| Formula | Symmetry | System | Functional | Remark | Result | measured |
|---|---|---|---|---|---|---|
| InIr2Nb2 | #127 | - | OFR2 | - | DOS within ~0.2 eV of EF 0.528 states/eV per atom | - |
| Zn4Mg6Sr | #187 | - | HSE06 | - | computed bandgap energy 0.00 eV | - |
| ReNb3Se8 | #8 | - | HSEsol | - | net magnetic moment μ 0.15 μ_B/atom | - |
| GaIn4P5 | #119 | (100) face, 8.2 Å slab | HSE06 | - | computed smallest valence-to-conduction band gap at the same k-point 1.977 eV | bulk Ga0.2In0.8P (alloy, F-43m): band gap 1.54 eV (single crystal, 300 K, direct, absorption) |
| Cu2BaSi | #166 | nickel incorporated on the copper sublattice, sublattice concentration 1/16 | r2SCAN+rVV10 | - | substitution energy E_sub -0.33 eV | - |
| GaTi2 | #139 | neutral vacancy on the gallium sublattice, 27-atom simulation cell, Ga-rich chemical potentials | PBEsol | - | formation enthalpy 2.04 eV | - |
| Sn2AlY | #123 | neutral vacancy on the tin sublattice, 32 atoms per supercell | OFR2 | - | DOS within ~0.4 eV of EF 0.473 states/eV per atom | - |
| Ni2Mo | #63 | - | SevenNet-0 (machine-learned potential) | - | lowest optical-branch frequency at the BZ center (negative for an imaginary mode) 109.1 cm-1 | - |
| IrNb | - | slab cut parallel to the (101) plane, about 9 Å thick, with vanadium in place of the outermost niobium | MGGAC | doubtful | workfunction 4.59 eV | - |
| CrLiCs2Br6 | #164 | - | SevenNet-0 (machine-learned potential) | - | modulus of rigidity (Hill average) 4.00 GPa; modulus of elasticity (Hill average) 10.72 GPa; second-order elastic constant C11 18.76 GPa; second-order elastic constant C12 9.28 GPa; second-order elastic constant C13 4.06 GPa; second-order elastic constant C33 27.98 GPa | - |
| In2Ag2Ca | #69 | zirconium incorporated on the calcium sublattice, sublattice concentration 1/6 | PBEsol | - | unit-cell edge length a 5.998 Å; length of lattice vector b 6.002 Å; unit-cell edge length c 25.22 Å; ⟨dNN⟩ (dopant site, 16-fold coordination) 3.532 Å; lattice volume change on a per-atom basis -2.307 % | - |
| Cd3HgTe4 | Amm2 | Ag substituting for Hg, 1 in 4 | HSE06 | - | computed widest gap in the density of states around EF 1.041 eV; computed HOMO-LUMO gap 0.000 eV | Cd0.75Hg0.25Te (alloy, F-43m): optical gap 1.03 eV (film, electrodeposited, annealed at 300 C, optical absorption) |
| Au3Hf2 | #129 | (100) face, 7.0 Å slab | TM | doubtful: it includes the strain energy of another functional's geometry | surface energy per unit area 2.32 J/m2 | - |
| GaIn7As5Sb3 | #160 | neutral native arsenic interstitial, 48 atoms per supercell | HSE06 | - | computed HOMO-LUMO gap 0.000 eV | - |
| VMoMnFeAl | R3m | (11-20) surface, 8.1 Å film | HSE06 | - | workfunction 4.83 eV | - |
| AlSnS2 | I4/mcm | - | r2SCAN | - | volume per atom 23.9 Å^3/atom | - |
| Al6Mn | #63 | copper incorporated on the manganese sublattice, sublattice concentration 1/4 | r2SCAN | - | unit-cell edge length a 7.434 Å; length of lattice vector b 6.478 Å; unit-cell edge length c 8.745 Å; ⟨dNN⟩ (dopant site, 10-fold coordination) 2.595 Å; lattice volume change on a per-atom basis 0.662 % | - |
| Fe11Si | #65 | (010) face, 17.7 Å slab | r2SCAN | - | net magnetic moment μ 2.37 μ_B/atom | - |
| PtIn5 | I4/mcm | (110) surface, 3.5 Å film | HSE06 | - | workfunction 3.95 eV | - |
| Ba5Ca | Amm2 | neutral Ca-on-Ba antisite (site 1 of 5), 36-atom cell | optB88-vdW | - | DOS within ~0.4 eV of EF 1.550 states/eV per atom | - |
| tantalum diboride | #141 | (100) face, 7.9 Å slab | r2SCAN | - | surface energy per unit area 2.51 J/m2 | - |
| NbTa2SbO10 | #8 | neutral vacancy on the oxygen sublattice (site 5 of 8), 28-atom supercell, referenced to the pure elements | MACE-MPA-0+D3(BJ) (machine-learned potential) | - | formation enthalpy 2.32 eV | - |
| CoIr3Ru | #12 | - | HSE06 | - | computed bandgap energy 0.00 eV | - |
| BiScCa2O6 | #14 | (010) face, 11.5 Å slab | MS1 | doubtful: it includes the strain energy of another functional's geometry | surface energy per unit area 1.24 J/m2 | - |
| Mo3B2 | #127 | germanium incorporated on the molybdenum sublattice (6-fold site), x_Ge = 8.33% | HSE03 | - | DOS within ~0.4 eV of EF 0.415 states/eV per atom | - |
| CaLa2O2 | I4/mmm | - | MACE-MPA-0 (machine-learned potential) | doubtful: it relaxed to a cell whose proportions differ from the given one's by over 8% | modulus of rigidity (Hill average) 17.59 GPa; modulus of elasticity (Hill average) 45.58 GPa; second-order elastic constant C11 82.94 GPa; second-order elastic constant C12 27.27 GPa; second-order elastic constant C13 21.72 GPa; second-order elastic constant C33 44.26 GPa | - |
| Ti4MoCu3 | P4/mmm | neutral Cu-on-Mo antisite, 32-atom cell | r2SCAN | - | average displacement of first-nearest-neighbor atoms away from the defect site 0.019 Å; maximum host-atom displacement Δr_max 0.102 Å | - |
| Ni5Pd2Pt2 | #12 | (100) face, 10.4 Å slab | HISS | - | computed bandgap energy 0.00 eV | - |
| Zn2Hg2MgTe5 | #160 | (11-20) face, 8.9 Å slab | r2SCAN | - | EA 3.81 eV | - |
| BaLaZn2Si2 | P-3m1 | - | WC | - | DOS within ~0.2 eV of EF 0.616 states/eV per atom | - |
| B3Sb2As | #156 | carbon incorporated on the antimony sublattice (site 1 of 2), x_C = 12.5% | r2SCAN | - | unit-cell edge length a 3.528 Å; unit-cell edge length c 8.634 Å; ⟨dNN⟩ (dopant site, 4-fold coordination) 1.730 Å; lattice volume change on a per-atom basis -7.142 % | - |
| IrBaP | #198 | neutral vacancy on the iridium sublattice, 48-atom supercell, referenced to the pure elements | HSE06 | doubtful: it includes the strain energy of another functional's geometry | formation enthalpy 1.53 eV | - |